Computed values

We ran DFT (PBE) on the (110) surface of MnAu2Al (Fm-3m) (9.0 Å film) and found that its E_surf is 0.97 J m-2.